Calculated properties

Q: What does HSE06 (partly with r2SCAN force constants) + T-matrix and Boltzmann transport give for I(C) in β-silicon carbide (defects of charge +1 at 1 × 10²⁰ cm⁻³, no scattering by free electrons or holes) (remark: the same calculation in r2SCAN missed its lab check on dopants that give free carriers; may not be converged in the phonon mesh; from a small supercell, whose images affect the defect strongly)?
A: The lattice thermal conductivity κL at 300 K in the mass-only approximation for defect scattering is 194 W m-1 K-1.

Task: estimate the r2SCAN + T-matrix and Boltzmann transport result for Mo(B) in zincblende boron phosphide (charge-neutral, 1 unpaired spin) (remark: this method missed its lab check; leaves out scattering by the defect's spin or reorientation; rough, as it's largely extrapolated to long waves; rough, as its electronic state depends on the k-points).
Answer: phonon heat conductivity for 1 × 10²¹ defects per cubic centimeter at 300 K 38.7 W m-1 K-1

Q: What does r2SCAN + T-matrix and Boltzmann transport give for Mn(Zn) in indium gallium zinc oxide (R3m) (ordered structure, charge state +1, 4 unpaired electrons, free-carrier scattering neglected, defect concentration 1 × 10²⁰ cm⁻³) (remark: this method missed its lab check on dopants that give free carriers; the defect's scattering is probably a little low; leaves out scattering by the defect's spin or reorientation; the real, disordered material conducts heat much less well)?
A: The in-plane (⊥ c) lattice thermal conductivity at 300 K is 24.5 W m-1 K-1 and the phonon thermal conductivity parallel to the c-axis at T = 300 K is 16.4 W m-1 K-1.

Q: What does r2SCAN + T-matrix and Boltzmann transport give for Na(B) in zincblende boron arsenide (1×10²⁰ cm⁻³ defects in the -2 charge state, Na displaced on relaxation into an interstitial–vacancy-like pair, without phonon–carrier scattering) (remark: this method missed its lab check on dopants that give free carriers)?
A: The lattice thermal conductivity κL at 300 K in the mass-only approximation for defect scattering is 1070 W m-1 K-1 and the κL (300 K, defect IFC perturbation only) is 97.9 W m-1 K-1.

Task: estimate the r2SCAN + T-matrix and Boltzmann transport result for Bi(Si) in β-silicon nitride (orientationally averaged, -1 charge state, Bi displaced on relaxation into an interstitial–vacancy-like pair, without phonon–carrier scattering) (remark: this method missed its lab check on dopants that give free carriers; the defect's scattering is probably a little low; rough, as it's largely extrapolated to long waves; this method makes the pure crystal's conductivity far too high).
Answer: phonon heat conductivity for 1 × 10²¹ defects per cubic centimeter at 300 K 13.9 W m-1 K-1

Task: estimate the r2SCAN + T-matrix and Boltzmann transport result for V_Ga in gallium antimonide (-3 charge state, excluding phonon scattering by free carriers) (remark: this method missed its lab check on dopants that give free carriers; the defect's scattering is probably a little low; a lower structure may have been missed; this charge state may not be the stable one).
Answer: lattice thermal conductivity at 300 K for a defect concentration of 1 × 10¹⁷ cm⁻³ 36.1 W m-1 K-1, lattice thermal conductivity (LTC) with 1 × 10^18 defects/cm^3 at T = 300 K 35.0 W m-1 K-1, κL at 300 K with 1 × 10¹⁹ defects/cm³ 27.4 W m-1 K-1, lattice thermal conductivity at 300 K for a defect concentration of 1 × 10²⁰ cm⁻³ 12.5 W m-1 K-1 and phonon heat conductivity for 1 × 10²¹ defects per cubic centimeter at 300 K 4.05 W m-1 K-1

Task: estimate the PBEsol (partly with r2SCAN force constants) + T-matrix and Boltzmann transport result for Si(O) in monoclinic gallium(III) oxide (threefold O site with two tetrahedral Ga neighbors, neutral, Si relaxed off-site, 1×10²⁰ cm⁻³, axes b < c < a) (remark: the same calculation in r2SCAN missed its lab check).
Answer: lattice contribution to the thermal conductivity parallel to a at 300 K 10.2 W m-1 K-1, lattice thermal conductivity along the b axis at 300 K 15.9 W m-1 K-1 and phonon thermal conductivity normal to the (001) plane at 300 K 13.3 W m-1 K-1

Task: estimate the HSE06 (partly with r2SCAN force constants) + T-matrix and Boltzmann transport result for interstitial Fe in wurtzite GaN (P63mc) (charge +3, 5 unpaired electrons, no free-carrier scattering, 1e20 defects/cm³) (remark: the same calculation in r2SCAN missed its lab check on dopants that give free carriers; the defect's scattering is probably a little low; leaves out scattering by the defect's spin or reorientation).
Answer: in-plane (⊥ c) lattice thermal conductivity at 300 K 100 W m-1 K-1 and phonon thermal conductivity parallel to the c-axis at T = 300 K 89.3 W m-1 K-1